CdIn2GeSb4 (I-42m) by HSE06+D3 => average volume per atom 31.7 A^3/atom
Ba3HfTa4O15 (Pc) by r2SCAN+rVV10 => calculated E_g 2.87 eV
Nb3Ni2 (I4/mmm) by r²SCAN (remark: +1.34 eV on another face) => hydrogen adsorption energy minus chlorine adsorption energy with the r2SCAN meta-GGA functional 1.79 eV
K3AuGe4 (Pmmn) by HSE06 => calculated minimum direct band gap 1.30 eV
Ta2Al4C5 (R-3m) by r2SCAN, with faces that a learned potential relaxed and DFT didn't => formation energy of a 5 nm nanoparticle from MLIP-relaxed slabs (no DFT relaxation) -0.178 eV atom⁻¹
La2Ta2O7Cl2 (C2/m) by r²SCAN => formation energy per atom -3.32 eV atom⁻¹
Ca16Al24Cr3MoO64 (I-4) by r²SCAN => calculated E_g 2.87 eV
Ag17In9 (Cm), interstitial F by r²SCAN => binding energy for single-F insertion 2.51 eV, volume change on inserting one F atom 11.0 Å³, change in total magnetic moment of the cell on adding one F atom 0.00 Bohr magnetons
LaPd3In2 (P6/mmm) by r²SCAN => magnetization M 0.00 μB per atom
dihafnium silicide (Hf2Si) (I4/mcm) by LDA => bulk modulus 156 GPa
MgGa2SiN4 (I-42m), Ga vacancy by the study of a defect in HSE06 (with r2SCAN's lattice and size correction) => E_C − E_D (HSE06) 3.40 eV, HSE06 defect acceptor level above the VBM 1.79 eV, HSE06 trap depth of the deepest defect level, relative to the nearest band edge 2.06 eV
Sr4InO5 (I4) by r²SCAN => density 5.39 g/cc, E_hull (compound itself excluded from the hull) 125 meV atom⁻¹, cohesive energy E_c 4.96 eV atom⁻¹, DOS at the Fermi level 0.14 per eV per atom
Cs2RbYCl6 (Fm-3m) by DD-r2SCANH with spin-orbit coupling => calculated E_g 8.51 eV
tetragonal strontium tin oxide by r2SCAN+rVV10 => density 6.42 g/cc, E_hull (compound itself excluded from the hull) 7 meV atom⁻¹, cohesive energy E_c 5.32 eV atom⁻¹; vs experiment: SrSnO3 (perovskite, Pnma): density 6.434 g/cm³ (from unit-cell volume)
CaAl2O4 (P21/m), (010) surface by HSE06, as a correction to r2SCAN => HSE06 electron affinity -0.56 eV, ionization energy I from DFT-HSE06 6.32 eV
Al5As3S3 (Pmm2), (110) surface plane by the study of adsorption in HSE06 (starting from r2SCAN's structures) => HSE06 adsorption energy of O -2.44 eV, HSE06 adsorption energy of S -2.24 eV, HSE06 adsorption energy difference ΔE_O* − ΔE_S* -0.20 eV
Cu6TaNbTe8 (P-4m2), (102) surface plane by r2SCAN+rVV10 (remark: perhaps lowered by a distortion) => surface energy 0.69 J m⁻²
diarsenic trioxide (As2O3) (P21), interstitial fluorine (F_i) by the study of a defect (r2SCAN+rVV10, against HSE06's band edges, with one trapped carrier's self-interaction removed) => E_form (mid-gap Fermi level, growth conditions favoring the defect) 0.26 eV, formation energy of the interstitial with the Fermi level at midgap, referenced to the pure element -2.40 eV
Dy2O3 (Ia-3), Ta on Dy's site by the study of a defect in HSE06 (with r2SCAN's lattice and size correction) (remark: 4f levels left out) => E_C − E_D (HSE06) 0.85 eV, HSE06 defect acceptor level above the VBM 5.11 eV, HSE06 trap depth of the deepest defect level, relative to the nearest band edge 0.92 eV
K3La(PO4)2 (P21/m) by r2SCAN+rVV10 => bulk modulus 61 GPa
Rb16CuHg7F32 (Pmmm), (110) surface plane by r²SCAN (remark: may be polar) => surface energy 0.43 J m⁻²
Be2SnSiP4 (I-4), (110) surface plane by band alignment in G0W0 (on r2SCAN's bands) => G0W0 ionization potential 6.23 eV, G0W0 electron affinity of the most stable surface 4.36 eV
Ni2BeSi (Fm-3m) by r²SCAN => bulk modulus 218 GPa
PbSnTe2 (P4/mmm), interstitial lithium (Li_i) by the study of a defect (r2SCAN+rVV10, against HSE06's band edges) => E_form (mid-gap Fermi level, growth conditions favoring the defect) 0.86 eV, formation energy of the interstitial with the Fermi level at midgap, referenced to the pure element -0.63 eV